Crystal & System & Theory & In–Cl distance (bond formed in the reaction) [Å] & Mayer bond order of the In–Cl bond formed in the reaction \\
\hline
Ni(CH$_{3}$)Cl···In(CH$_{3}$)$_{2}$Cl product complex formed by gas-phase ligand exchange between NiCl$_{2}$ and In(CH$_{3}$)$_{3}$ & triplet spin state & ωB97X-D3(BJ) & 2.56 & 0.42 \\